First-principles data

Formula	Space group	Theory	Remark	Result
ErMn<sub>2</sub>O<sub>5</sub>	Pbam	r2SCAN+U	-	net moment without 4f moments 0.00 μB per formula unit
K<sub>4</sub>Pr<sub>3</sub>NpS<sub>8</sub>	R-3m	r2SCAN+rVV10	-	net moment without 4f moments 4 μB per formula unit; magnetisation without 4f moments 0.11 T
HoCoGe	Pnma	DFT-r2SCAN	-	net moment without 4f moments 0.00 μB per formula unit
Pr<sub>2</sub>Ni<sub>2</sub>I	Cmcm	r2SCAN+rVV10	-	net moment without 4f moments 0.46 μB per formula unit; magnetisation without 4f moments 0.043 T; spin polarisation at Fermi level percent without 4f moments -33
TbCuB<sub>5</sub>O<sub>10</sub>	Ibam	r2SCAN+U	-	net moment without 4f moments 1 μB per formula unit; magnetisation without 4f moments 0.069 T
Na4Pm3PuS8	R-3m	DFT-r2SCAN	-	net moment without 4f moments 5 μB per formula unit; magnetisation without 4f moments 0.15 T
BaEr<sub>2</sub>NiO<sub>5</sub>	Immm	r2SCAN+U	-	net moment without 4f moments 0.00 μB per formula unit
HoGa	Cmcm	DFT-r2SCAN	-	net moment without 4f moments 0.23 μB per formula unit; magnetisation without 4f moments 0.058 T; spin polarisation at Fermi level percent without 4f moments 37
Ho<sub>2</sub>In	P6<sub>3</sub>/mmc	DFT-r2SCAN	-	net moment without 4f moments 0.76 μB per formula unit; magnetisation without 4f moments 0.11 T; spin polarisation at Fermi level percent without 4f moments 60
Na2ErPuO6	R-3	DFT-r2SCAN	-	net moment without 4f moments 0.00 μB per formula unit
Dy6CrSi2S14	P1	DFT-r2SCAN	-	net moment without 4f moments 0.00 μB per formula unit
cubic DyCu6O8Cl	Fm-3m	DFT-r2SCAN	4f levels left out	net moment without 4f moments 2 μB per formula unit; magnetisation without 4f moments 0.12 T; spin polarisation at Fermi level percent without 4f moments 97
rhombohedral PrCo12B6	R-3m	DFT-r2SCAN	-	net moment without 4f moments 9.62 μB per formula unit; magnetisation without 4f moments 0.59 T; spin polarisation at Fermi level percent without 4f moments -27
DyPaMoO<sub>6</sub>	P4<sub>2</sub>nm	DFT-r2SCAN	-	net moment without 4f moments 2 μB per formula unit; magnetisation without 4f moments 0.19 T
orthorhombic Nd2US5	Pnma	DFT-r2SCAN	-	net moment without 4f moments 2 μB per formula unit; magnetisation without 4f moments 0.13 T
Cs<sub>2</sub>Ho<sub>2</sub>NpSe<sub>6</sub>	C2/m	r2SCAN+rVV10	-	net moment without 4f moments 0.00 μB per formula unit
HoHg<sub>2</sub>	P6/mmm	DFT-r2SCAN	-	net moment without 4f moments 0.20 μB per formula unit; magnetisation without 4f moments 0.034 T; spin polarisation at Fermi level percent without 4f moments 21
Rb<sub>3</sub>Dy<sub>3</sub>NpS<sub>8</sub>	R-3m	r2SCAN+rVV10	-	net moment without 4f moments 0.00 μB per formula unit
Nd<sub>5</sub>V<sub>2</sub>O<sub>12</sub>	P-1	r2SCAN+U	-	net moment without 4f moments 0.00 μB per formula unit
NdCr<sub>4</sub>Al<sub>8</sub>	I4/mmm	DFT-r2SCAN	-	net moment without 4f moments 0.00 μB per formula unit
Tm<sub>3</sub>Fe<sub>4</sub>Ge<sub>4</sub>	Immm	DFT-r2SCAN	-	net moment without 4f moments 0.00 μB per formula unit
TmTi<sub>2</sub>Ga<sub>4</sub>	I4/mmm	DFT-r2SCAN	-	net moment without 4f moments 0.00 μB per formula unit
hexagonal ErCo3Ga2	P6/mmm	DFT-r2SCAN	-	net moment without 4f moments 0.00 μB per formula unit
K<sub>3</sub>TmOs<sub>2</sub>O<sub>9</sub>	P-3m1	DFT-r2SCAN	-	net moment without 4f moments 0.00 μB per formula unit
Li<sub>2</sub>Tm<sub>3</sub>Ge<sub>3</sub>	Cmcm	DFT-r2SCAN	-	net moment without 4f moments 0.93 μB per formula unit; magnetisation without 4f moments 0.068 T; spin polarisation at Fermi level percent without 4f moments 22
Sm<sub>2</sub>Fe<sub>2</sub>O<sub>3</sub>Se<sub>2</sub>	I4/mmm	DFT-r2SCAN	-	net moment without 4f moments 0.00 μB per formula unit
Tb<sub>2</sub>Co<sub>2</sub>I	P6<sub>3</sub>/mmc	DFT-r2SCAN	-	net moment without 4f moments 2.75 μB per formula unit; magnetisation without 4f moments 0.27 T; spin polarisation at Fermi level percent without 4f moments 17
Rb<sub>3</sub>Er<sub>3</sub>PaS<sub>8</sub>	R-3m	r2SCAN+rVV10	-	net moment without 4f moments 0.00 μB per formula unit
Tm2Mn2O7	Fd-3m	r2SCAN+U	-	net moment without 4f moments 6 μB per formula unit; magnetisation without 4f moments 0.59 T
Sm<sub>3</sub>BeCrS<sub>7</sub>	P6<sub>3</sub>	DFT-r2SCAN	-	net moment without 4f moments 0.00 μB per formula unit
Tm2Fe2Si2C	C2/m	DFT-r2SCAN	-	net moment without 4f moments 0.00 μB per formula unit
orthorhombic Cu2ErGaO7Sr2	Ima2	DFT-r2SCAN	-	net moment without 4f moments 0.00 μB per formula unit